Computed values

With DFT (LDA), we obtain for Hf<sub>0.5</sub>Zr<sub>0.5</sub>O<sub>2</sub>:Sr (Pca2₁, 3.12% cation-site substitution, 1.56% of O sites vacant for charge balance) (biaxially strained (-2%) (001) film, single Zr<sub>16</sub>Hf<sub>15</sub>SrO<sub>63</sub> SQS, coherent polarization reversal through the tetragonal structure) (remark: not checked against measurements) a ferroelectric switching barrier of 45.4 meV per formula unit, an energy of the switched state relative to the initial state, with the dopant sites unchanged of 32.1 meV per formula unit and a ferroelectric polarization P<sub>s</sub> along c, half of the total reversal 2P_s of 53.9 μC/cm2.